Calculated properties

According to PBEsol+SOC, the (110) surface of MgFeIr2 (space group Fm-3m, no. 225) (slab thickness = 4.3 Å) has a net magnetization of 0.6 μB/atom.
At the HISS level, a (110)-oriented slab of MgMnRhPt (~9 Å thick) shows a net magnetization of 1.3 μB/atom.
According to HSE06, SmAgPb (space group P6_3mc, no. 186) has a net magnetization of 1.8 μB/atom.
According to PBEsol, the (11-20) surface of Fe3CoNi3 (space group R3m) (4.9 Å film) has a net magnetization of 1.7 μB/atom.
At the PBEsol level, Fe5GaSn2 (space group Cmmm, no. 65) shows a net magnetization of 1.2 μB/atom.
According to LDA+U, MnNiS2O8 (space group P-3m1, no. 164) has a net magnetization of 0.6 μB/atom.
At the r2SCAN level, the (010) surface of double perovskite Ca2ScOsO6 (slab thickness = 11.2 Å) (remark: not the ground state) shows a net magnetization of 0.3 μB/atom.
According to AM05, the (110) surface of Ti3In (space group Fm-3m, no. 225) (slab thickness = 9.3 Å) (remark: doubtful: the cells may differ in a second way, such as a distortion that only some of them made, so their differences needn't come from the stated change) has a net magnetization of 0.1 μB/atom.
According to HSE06, the (100) surface of Fe3PtNi3 (space group I4mm, no. 107) (slab thickness = 6.4 Å) has a net magnetization of 1.8 μB/atom.
At the WC level, C1b MnRhSb shows a net magnetization of 1.1 μB/atom. As measured, it has a saturation moment per atom of 1.21 μB (C1_b half-Heusler).
According to PBEsol, a nanosheet of HfVS2Se2 (space group C2/m, no. 12) (1L) has a net magnetization of 0.2 μB/atom.
According to PBEsol, the (111) surface of L12 Fe3Ni (space group Pm-3m, no. 221) (slab thickness = 8.0 Å) has a net magnetization of 2.1 μB/atom.
According to BLYP, CaMnFeSi2 (space group I-4m2, no. 119) has a net magnetization of 0.7 μB/atom.
According to HSEsol, the (100) surface of ScCo4Sb2 (space group P42/mnm) (7.3 Å film) has a net magnetization of 1.1 μB/atom.
According to r2SCAN, Fe2CoAuN (space group P4/mmm, no. 123) has a net magnetization of 1.4 μB/atom.
According to LDA, Cr2CoGe (space group F-43m) (remark: doubtful) has a net magnetization of 0.3 μB/atom.